Simulation summary

Compound, Symmetry, System, Theory, Result
Hf₃ZrS₈, R3̄m, Nb_Hf defect, r2SCAN+rVV10 with HSE06 band edges, "spectral width of the emission at room temperature (h⁺ capture, initial q = 0) 0.32 eV"
alpha-zirconium tungstate, -, Hᵢ defect, r2SCAN with HSE06 band edges, charge-state transition level (1+/0) referenced to the VBM 4.10 eV; charge-state transition level (1+/0) under the CBM 1.08 eV; charge-state transition level (0/1-) referenced to the VBM 4.24 eV; charge-state transition level (0/1-) under the CBM 0.94 eV